Simulation summary

DFT-PBE run on Ta3NbO10 (space group Pm), +1.5% shear deformation between [100] and [010] finished: effective mass of electrons = 0.66 mₑ